Q: What does hybrid DFT (HSE06) give for N on B's site next to interstitial H in h-BN [P63/mmc] (at the measured lattice, charge -2, spin 1/2, about C1 symmetry, nucleus: N with 3 B at 1.43 to 1.47 Å, 3.06 Å from the atom with the most spin)?
A: The principal ¹⁴N hyperfine value (smallest in size) is 4.16 MHz, the principal ¹⁴N hyperfine value (middle in size) is 4.34 MHz, the principal ¹⁴N hyperfine value (largest in size) is 6.77 MHz and the core-polarization part of the isotropic ¹⁴N hyperfine coupling is -0.50 MHz.